DFT-PBEsol run on Sn3PbGe8 [Cm, monoclinic] finished: average volume per atom = 27.0 Å³ per atom
AM05 run on antiperovskite Sr3NSb, under biaxial strain of -3% in the (001) plane finished: average volume per atom = 26.1 Å³ per atom
DFT-r2SCAN run on Cu2Zn3 [P-3m1, trigonal], cell parameters taken from Cu2Al3 finished: density of states within about 0.2 eV of the Fermi energy = 0.344 states/eV per atom, isotropically averaged Drude plasma energy = 8.406 eV, ħω_p,ab = 8.544 eV, intraband plasma energy for polarisation parallel to the c axis = 8.123 eV, directionally averaged resistivity–mean free path product = 7.700 10⁻¹⁶ Ω m², (ρλ)_ab = 7.658 10⁻¹⁶ Ω m²
optB86b-vdW run on TiTaW4 [Cmmm, orthorhombic] finished: density of states within about 0.2 eV of the Fermi energy = 0.675 states/eV per atom
DFT-PBEsol run on Zr3IrCoNiAl3 [P-6, hexagonal] finished: lowest optical phonon frequency at Γ (imaginary shown as negative) = 129.4 cm⁻¹, ρab (phonon-limited, 300 K) = 123.3 uOhm cm, 300 K lattice-scattering resistivity along c = 18.24 uOhm cm, electron-phonon mass enhancement parameter λ = 0.349, electron mean free path (EMFP) at 300 K = 4.477 nm
optB88-vdW+U run on MgVI4 [R-3m], +2.4% uniaxial strain along [11-20] finished: magnetic moment per atom = 0.50 Bohr magnetons per atom
CAM-B3LYP run on YIn2AlN4 [I-4, tetragonal], cell parameters taken from ScIn2AlN4 finished: computed minimum direct band gap = 5.854 eV
DFT (LDA) run on SrCdSn2O6 [R3] (remark: doubtful: it includes the strain energy of another functional's geometry) finished: heat of formation = -2.13 eV atom⁻¹